Calculated properties

Q: What does PBEsol give for Cu substituting for Si in B20 NiSi (space group P213) (1 in 16)?
A: The N(E) within ~0.4 eV of EF is 0.321 states/eV per atom.